DFT results

We ran r2SCAN+rVV10 on Sr2CuAlO4 (P21/m) and found that its mass per unit volume is 4.82 g/cm^3, its E_compound − E_competing phases is 75 meV per atom and its cohesive energy is 5.57 eV per atom.

We ran DFT-r2SCAN on Hg₃F₅ (I4/mmm) and found that its mass per unit volume is 9.42 g/cm^3, its E_compound − E_competing phases is 19 meV per atom and its cohesive energy is 2.25 eV per atom.

We ran DFT-PBE on CrRhAs (P-62m) and found that its mass per unit volume is 8.52 g/cm^3, its E_compound − E_competing phases is 65 meV per atom, its cohesive energy is 4.53 eV per atom and its D(EF) is 0.79 per eV per atom.

When SrMnO2 (Cmcm) is calculated with r2SCAN+rVV10, the mass per unit volume is 5.03 g/cm^3, the E_compound − E_competing phases is 87 meV per atom, the cohesive energy is 5.24 eV per atom and the D(EF) is 0.14 per eV per atom.

When dirubidium tetrachlorochromate (Cmce) is calculated with r2SCAN+U, the mass per unit volume is 2.92 g/cm^3 and the E_compound − E_competing phases is -24 meV per atom. When Rb2CrCl4 (phase not stated) is measured, the density is 2.91 g/cm³.

We ran vdW-DF-cx on LaRhI (P3̄m1) and found that its mass per unit volume is 6.59 g/cm^3, its E_compound − E_competing phases is 31 meV per atom and its D(EF) is 0.08 per eV per atom.

When KGaI₂ (P4/mmm) is calculated with DFT-r2SCAN, the mass per unit volume is 3.74 g/cm^3, the E_compound − E_competing phases is 110 meV per atom and the cohesive energy is 2.53 eV per atom.

We ran DFT-r2SCAN on Na₂ScF₅ (Cmcm) and found that its mass per unit volume is 2.48 g/cm^3, its E_compound − E_competing phases is 29 meV per atom and its cohesive energy is 4.94 eV per atom.

We ran r2SCAN+D4 on P₂BrCl₇ (Cm) and found that its mass per unit volume is 2.18 g/cm^3 and its E_compound − E_competing phases is 34 meV per atom.

When MgZrF6 (R-3) is calculated with r2SCAN+rVV10, the mass per unit volume is 3.48 g/cm^3, the E_compound − E_competing phases is 18 meV per atom and the cohesive energy is 5.63 eV per atom.

When NiNb₃S₆ (P6₃22) is calculated with DFT-r2SCAN, the mass per unit volume is 5.04 g/cm^3, the E_compound − E_competing phases is -17 meV per atom, the cohesive energy is 5.36 eV per atom and the D(EF) is 0.30 per eV per atom. In the lab, it shows a density of 5.15 g/cm³ (X-ray).

When cryolite-type Na₃LuF₆ (P2₁/c) is calculated with DFT-r2SCAN, the mass per unit volume is 4.33 g/cm^3, the E_compound − E_competing phases is 42 meV per atom and the cohesive energy is 4.79 eV per atom.

When Cs2Sn2IBr5 (P4/mbm) is calculated with r2SCAN+rVV10, the mass per unit volume is 4.38 g/cm^3, the E_compound − E_competing phases is 5 meV per atom and the cohesive energy is 3.04 eV per atom.

When Ca₂Mn₂NiAs₃ (P6₃/mmc) is calculated with DFT-r2SCAN, the mass per unit volume is 4.80 g/cm^3, the E_compound − E_competing phases is 15 meV per atom, the cohesive energy is 3.89 eV per atom and the D(EF) is 0.37 per eV per atom.

We ran DFT-r2SCAN on CeNb5Ru4 (P4/m) and found that its mass per unit volume is 9.89 g/cm^3, its E_compound − E_competing phases is 97 meV per atom, its cohesive energy is 6.36 eV per atom and its D(EF) is 0.63 per eV per atom.

We ran r2SCAN+rVV10 on CrOF (I4/m) and found that its mass per unit volume is 3.82 g/cm^3, its E_compound − E_competing phases is 111 meV per atom and its cohesive energy is 5.16 eV per atom.

When GdCoNi₃B (P6/mmm) is calculated with DFT-r2SCAN, the mass per unit volume is 8.96 g/cm^3, the E_compound − E_competing phases is 43 meV per atom, the cohesive energy is 5.16 eV per atom and the D(EF) is 0.64 per eV per atom.

When thortveitite-type indium pyrosilicate is calculated with DFT-r2SCAN, the mass per unit volume is 5.01 g/cm^3, the E_compound − E_competing phases is -21 meV per atom and the cohesive energy is 5.60 eV per atom. As measured, it has a density of 5112 kg/m³.

When CsRbKTe₃ (Amm2) is calculated with r2SCAN+rVV10, the mass per unit volume is 3.78 g/cm^3, the E_compound − E_competing phases is 39 meV per atom and the cohesive energy is 2.68 eV per atom.

We ran DFT-r2SCAN on Sc₂Bi (P4/nmm) and found that its mass per unit volume is 6.73 g/cm^3, its E_compound − E_competing phases is -28 meV per atom, its cohesive energy is 4.11 eV per atom and its D(EF) is 0.64 per eV per atom.

When SrAgSb (P63/mmc) is calculated with DFT-r2SCAN, the mass per unit volume is 6.14 g/cm^3, the E_compound − E_competing phases is -99 meV per atom and the cohesive energy is 3.28 eV per atom.

When V₆SnSi (Pm3̄) is calculated with DFT-PBE, the mass per unit volume is 6.64 g/cm^3, the E_compound − E_competing phases is 25 meV per atom, the cohesive energy is 5.24 eV per atom and the D(EF) is 1.67 per eV per atom.

When Li2CaMgN2 (P21/m) is calculated with DFT-r2SCAN, the mass per unit volume is 2.41 g/cm^3 and the cohesive energy is 3.50 eV per atom.

We ran DFT-PBEsol on ZrTa₆B₄C₅ (R3̄m) and found that its mass per unit volume is 12.77 g/cm^3 and its D(EF) is 0.25 per eV per atom.

We ran DFT-r2SCAN on Li₂OsNbO₆ (R3̄) and found that its mass per unit volume is 5.97 g/cm^3, its E_compound − E_competing phases is 48 meV per atom and its cohesive energy is 5.58 eV per atom.

When ThPd₂Al₃ (P6/mmm) is calculated with DFT-r2SCAN, the mass per unit volume is 8.03 g/cm^3, the E_compound − E_competing phases is -73 meV per atom and the D(EF) is 0.297 per eV per atom.

We ran r2SCAN+rVV10 on K4Ru2TaNbO12 (P4/mmm) and found that its mass per unit volume is 5.65 g/cm^3, its cohesive energy is 5.50 eV per atom and its D(EF) is 0.07 per eV per atom.

We ran DFT-r2SCAN on CaPt (P6₃/mmc) and found that its mass per unit volume is 7.99 g/cm^3, its cohesive energy is 4.53 eV per atom and its D(EF) is 0.037 per eV per atom.

We ran r2SCAN+U on AgMnPdF5 (Pm) and found that its mass per unit volume is 5.16 g/cm^3 and its E_compound − E_competing phases is 106 meV per atom.

When α-NaFeO2 (R-3m) is calculated with DFT-r2SCAN, the mass per unit volume is 4.37 g/cm^3, the E_compound − E_competing phases is 53 meV per atom and the cohesive energy is 4.60 eV per atom. Experimentally, NaFeO2 (phase not stated) has a density of 4.05 g/cm³.

When Mg3Co4Ge4 (I4/mmm) is calculated with DFT-r2SCAN, the mass per unit volume is 6.04 g/cm^3, the cohesive energy is 3.75 eV per atom and the D(EF) is 0.346 per eV per atom.

When TiAuIn (P6̄2m) is calculated with DFT-r2SCAN, the mass per unit volume is 10.59 g/cm^3, the E_compound − E_competing phases is 73 meV per atom, the cohesive energy is 3.81 eV per atom and the D(EF) is 0.77 per eV per atom.